DFT results

With PET-OMat-S (machine-learned potential), we obtain for Mn3Fe2RuAs3 [Amm2] (-0.8% uniaxial strain along [100]) an E_strained − E_unstrained of 0.259 meV/atom and a uniaxial tensile stress (negative in compression) of -0.691 GPa.
Calculations on tetragonal Ba2ZrTiO6 [No. 123] (+2% biaxial strain in the (001) plane, other dimensions held) with DFT-PBE yield an E_strained − E_unstrained of 12.18 meV/atom and a direction-averaged in-plane stress σip (positive for tension) of 6.721 GPa.
Calculations on SnGe2N4 [P21/m] (-0.5% biaxial strain in the (100) plane) with DFT-r2SCAN yield an E_strained − E_unstrained of 0.686 meV/atom and a direction-averaged in-plane stress σip (positive for tension) of -1.409 GPa.
Calculations on NdPt5 [P6/mmm] (+2% uniaxial strain along [0001]) with DFT-PBE (remark: doubtful) yield an E_strained − E_unstrained of 5.938 meV/atom.
Calculations on half-Heusler titanium cobalt antimonide (-2.4% uniaxial strain along [110]) with optB88-vdW yield an E_strained − E_unstrained of 5.728 meV/atom and a uniaxial tensile stress (negative in compression) of -4.375 GPa.
Calculations on NiCu [C2/m] (+1.2% shear strain between [001] and [010]) with MACE-MPA-0 (machine-learned potential) yield an E_strained − E_unstrained of 0.400 meV/atom and a shear component of the stress tensor of 0.936 GPa.
Calculations on hexagonal Al2SeS [No. 187] (-3.6% biaxial strain in the (0001) plane, other dimensions held) with DFT (LDA) yield an E_strained − E_unstrained of 26.76 meV/atom and a direction-averaged in-plane stress σip (positive for tension) of -5.718 GPa.
Calculations on monoclinic W4S3Se2Te3 [No. 6] (+3% biaxial strain in the (001) plane) with rev-vdW-DF2 yield an E_strained − E_unstrained of 23.79 meV/atom and a direction-averaged in-plane stress σip (positive for tension) of 5.359 GPa.
With SevenNet-l3i5 (machine-learned potential), we obtain for orthorhombic Ba2SrTi3O9 [No. 38] (-1.5% biaxial strain in the (001) plane) an E_strained − E_unstrained of 5.750 meV/atom and a direction-averaged in-plane stress σip (positive for tension) of -4.774 GPa.
Calculations on hexagonal ScInO3 [No. 194] (+3% biaxial strain in the (10-10) plane) with DFT-PBEsol (remark: doubtful) yield an E_strained − E_unstrained of 14.30 meV/atom.
With Stillinger-Weber (force field), we obtain for zinc-blende CdSe [F-43m] (-0.75% biaxial strain in the (111) plane) an E_strained − E_unstrained of 1.116 meV/atom and a direction-averaged in-plane stress σip (positive for tension) of -0.870 GPa.
Calculations on Sn3GeSi2N8 [Pm] (+0.75% biaxial strain in the (100) plane) with PET-OMAD-S+D3(BJ) (machine-learned potential) yield an E_strained − E_unstrained of 1.274 meV/atom and a direction-averaged in-plane stress σip (positive for tension) of 2.069 GPa.
Calculations on monoclinic Ru2SnSeS2 [No. 7] (+3% uniaxial strain along [010]) with DFT-PBEsol yield an E_strained − E_unstrained of 11.54 meV/atom and a uniaxial tensile stress (negative in compression) of 7.067 GPa.
Calculations on trigonal Sc2Ge2Te5 [No. 164] (-3% biaxial strain in the (0001) plane, other dimensions held) with rVV10 yield an E_strained − E_unstrained of 17.10 meV/atom and a direction-averaged in-plane stress σip (positive for tension) of -3.279 GPa.
With PET-OMat-S (machine-learned potential), we obtain for tetragonal MnCo7 [No. 123] (+1.2% biaxial strain in the (001) plane) an E_strained − E_unstrained of 1.780 meV/atom and a direction-averaged in-plane stress σip (positive for tension) of 2.110 GPa.
With DFT-PBEsol, we obtain for monoclinic Mg2Zn2SeTe3 [No. 6] (+3% biaxial strain in the (001) plane) an E_strained − E_unstrained of 11.72 meV/atom and a direction-averaged in-plane stress σip (positive for tension) of 2.123 GPa.
With rigid-ion Morse (force field), we obtain for trigonal Mg4GeSiO8 [No. 156] (+3% biaxial strain in the (0001) plane, other dimensions held) an E_strained − E_unstrained of 12.66 meV/atom and a direction-averaged in-plane stress σip (positive for tension) of 5.593 GPa.
Calculations on monoclinic SnGe5N8 [No. 6] (+2.4% biaxial strain in the (001) plane, other dimensions held) with DFT-PBEsol yield an E_strained − E_unstrained of 15.51 meV/atom and a direction-averaged in-plane stress σip (positive for tension) of 8.020 GPa.
Calculations on Ag2Cu3NiSn2 [Amm2] (+1% biaxial strain in the (001) plane) with DFT-PBEsol (remark: doubtful) yield an E_strained − E_unstrained of 1.401 meV/atom.
With PET-OMat-S+D3(BJ) (machine-learned potential), we obtain for trigonal HfSnS4 [No. 156] (+2% biaxial strain in the (0001) plane) an E_strained − E_unstrained of 9.073 meV/atom and a direction-averaged in-plane stress σip (positive for tension) of 3.120 GPa.
Calculations on trigonal WMoS2Se2 [No. 156] (+1.2% biaxial strain in the (0001) plane) with PBE+D3(BJ) yield an E_strained − E_unstrained of 4.188 meV/atom and a direction-averaged in-plane stress σip (positive for tension) of 2.955 GPa.
With PW91, we obtain for wurtzite indium nitride (+3% biaxial strain in the (0001) plane) an E_strained − E_unstrained of 20.15 meV/atom and a direction-averaged in-plane stress σip (positive for tension) of 6.552 GPa.
With Stillinger-Weber (force field), we obtain for trigonal Cd3HgZn2Se6 [No. 156] (-0.75% biaxial strain in the (0001) plane) an E_strained − E_unstrained of 1.103 meV/atom and a direction-averaged in-plane stress σip (positive for tension) of -0.916 GPa.
With GFN1-xTB (tight binding), we obtain for lonsdaleite germanium (+2.4% biaxial strain in the (10-10) plane) an E_strained − E_unstrained of 10.75 meV/atom and a direction-averaged in-plane stress σip (positive for tension) of 2.893 GPa.
Calculations on titanium dioxide(B) (-3% biaxial strain in the (001) plane) with GFN1-xTB (tight binding) yield an E_strained − E_unstrained of 19.36 meV/atom and a direction-averaged in-plane stress σip (positive for tension) of -10.23 GPa.
Calculations on monoclinic Ba2LaNbO6 [No. 12] (+1.5% uniaxial strain along [001]) with vdW-DF-cx yield an E_strained − E_unstrained of 1.801 meV/atom and a uniaxial tensile stress (negative in compression) of 2.428 GPa.
Calculations on trigonal YScInN3 [No. 156] (-3% uniaxial strain along [0001]) with PET-OMAD-S (machine-learned potential) yield an E_strained − E_unstrained of 10.10 meV/atom and a uniaxial tensile stress (negative in compression) of -8.234 GPa.
With rigid-ion Morse (force field), we obtain for orthorhombic TiSi2O6 [No. 21] (+1.5% shear strain between [001] and [100]) an E_strained − E_unstrained of 0.157 meV/atom and a shear component of the stress tensor of 0.215 GPa.
Calculations on Ga4Br7 [R-3m] (+0.75% biaxial strain in the (0001) plane) with PET-MAD-S 1.6 (machine-learned potential) yield an E_strained − E_unstrained of 0.403 meV/atom and a direction-averaged in-plane stress σip (positive for tension) of 0.253 GPa.
Calculations on a free-standing 2D crystal of germanium monosulfide (GeS) (-1.2% uniaxial strain in its plane, at right angles to a shortest lattice vector) with DFT (LDA) yield an E_strained − E_unstrained of 0.179 meV/atom and a σ2D (uniaxial, tensile positive) of -0.124 N/m.
With DFT-PBEsol, we obtain for trigonal InAl5N6 [No. 156] (+5.4% shear strain between [1-100] and [11-20]) an E_strained − E_unstrained of 10.66 meV/atom and a shear component of the stress tensor of 5.618 GPa.
With PET-OMat-S (machine-learned potential), we obtain for monoclinic Fe3CoS2Se2 [No. 6] (-3% uniaxial strain along [100], other dimensions held) an E_strained − E_unstrained of 9.285 meV/atom and a uniaxial tensile stress (negative in compression) of -7.967 GPa.